According to r2SCAN+rVV10, the beta-Ga$_{2}$Se$_{3}$ (100) surface (remark: may be polar) has a specific surface energy of 0.62 J m-2.
According to r2SCAN+rVV10, the Cu$_{2}$GaTe$_{3}$ (101) surface (Cc) has a specific surface energy of 0.56 J m-2.
According to r2SCAN+rVV10, the Sn$_{5}$S$_{7}$ (201) surface (C2/m) has a specific surface energy of 0.30 J m-2.
According to r2SCAN, the (10-13) surface of MgZnSn (P63mc) has a specific surface energy of 0.70 J m-2.
According to r2SCAN, the (310) surface of PrPO4 (I41/amd) has a specific surface energy of 0.86 J m-2.
At the r2SCAN level, the La$_{5}$Si$_{4}$ (112) surface (P4$_{1}$2$_{1}$2) shows a specific surface energy of 1.00 J m-2.
According to r2SCAN+rVV10, the (031) surface of AgCdGaTe3 (C2221) has a specific surface energy of 0.43 J m-2.
According to r2SCAN, the ZnSO$_{4}$ (112) surface (I$\bar{4}$) has a specific surface energy of 0.52 J m-2.
At the r2SCAN level, the chalcopyrite ZnGeSb$_{2}$ (100) surface shows a specific surface energy of 0.63 J m-2.
According to r2SCAN, the ZnGaAlTe$_{4}$ (102) surface (I$\bar{4}$) has a specific surface energy of 0.42 J m-2.
According to r2SCAN+rVV10, the ordered HgTe$_{0.75}$Se$_{0.25}$ (230) surface (Pmn2$_{1}$) has a specific surface energy of 0.23 J m-2.
At the r2SCAN level, the (331) surface of NaCd (Fd-3m) shows a specific surface energy of 0.42 J m-2.